Calculated properties

HSE06 hybrid DFT gives TaCo in P4/mmm (in the TaPd lattice) a theoretical band gap of 0.00 eV.